Computed values

| formula | space group | method | net spin moment [μB/atom] |
|---|---|---|---|
| Li2CdGe | Fm-3m | r2SCAN+rVV10 | 0.00 |